r2SCAN gives ScZrSnC(11-20) surface in P6_3mc, No. 186 (thickness t = 8.3 Å) a surface energy γ of 1.87 J/m².
WC gives Cu substituting for Pd in Ca2PdH4 in I4/mmm (1 in 5) a calculated widest band gap in the vicinity of the Fermi level of 0.540 eV and a calculated energy gap between occupied and unoccupied states of 0.000 eV.
HSE06 gives rutile MoO2(110) surface in P4_2/mnm, No. 136 (thickness t = 3.5 Å) a density of states within about 0.2 eV of the Fermi energy of 0.392 states/eV per atom.
r2SCAN+SOC predicts that Pt5Al(010) surface in Cmmm, No. 65 (thickness t = 5.8 Å) has a work function of 5.39 eV.
HSE06+D3(BJ) predicts that HfZr2SeSTe4 in Cm (remark: doubtful: it includes the strain energy of another functional's geometry) has a formation enthalpy of -1.21 eV per atom.
PBEsol predicts that As substituting for Se in KCuSe in P63/mmc (1 in 8) has a substitution energy E_sub of 1.26 eV.
HSE12 gives the (001) surface of Ta3Nb8 in C2/m (12.4 Å film) a work function of 3.70 eV.
r2SCAN gives Ir5Rh4(001) surface in Immm, No. 71 (thickness t = 17.1 Å) a work function of 5.46 eV.